With r2SCAN, we obtain for Ta substituting for Al (site 2 of 3) in FeAl6 (Cmcm) (1 in 24) (remark: doubtful: the result may have an error that comes from the set-up or the analysis) a mean distance from the doped site to its 11 nearest neighbours of 2.775 Å.